{"compound": "Zr4CO3", "space_group": "P2/m, monoclinic", "system": "on the lattice of Zr4CN3", "method": "r2SCAN+SOC", "near-Fermi-level density of states (DOS, window half-width ≈ 0.2 eV) [states/eV per atom]": 0.340}
{"compound": "Cu2Pt3", "space_group": "P-3m1", "method": "rSCAN", "formation energy from the elements [eV atom⁻¹]": 0.11}